Calculated properties

Calculations on Cu2GeSTe2 (Imm2) with vdW-DF3-opt1 yield a density of electronic states g(E) within roughly 0.2 eV on either side of the Fermi level of 0.275 states/eV per atom.